- Mo$_2$Rh$_3$ in I4/mmm: r2SCAN meta-GGA (remark: doubtful: it includes the strain energy of another functional's geometry) formation energy per atom 0.07 eV atom⁻¹
- Cd$_2$SnS$_3$ in P-3m1: revTPSS (remark: doubtful: it includes the strain energy of another functional's geometry) formation energy per atom -0.51 eV atom⁻¹
- Ta$_2$W$_3$Ge in Cmmm: BEEF-vdW formation energy per atom 0.07 eV atom⁻¹
- K2Li2HfS4 in C2/m: HSE06 hybrid DFT formation energy per atom -1.58 eV atom⁻¹
- Sn$_4$SiC$_5$ in R3m: rev-vdW-DF2 formation energy per atom 1.20 eV atom⁻¹
- BaW$_7$O$_9$ in P4/mmm: HSE06 hybrid DFT formation energy per atom -1.43 eV atom⁻¹
- CaCu2Al in R-3m: PBEsol+D3(BJ) formation energy per atom -0.19 eV atom⁻¹
- C$_{10}$H$_{18}$Br$_2$N$_4$Se$_2$Sn in P-1: r²SCAN+D3(BJ) formation energy per atom -0.19 eV atom⁻¹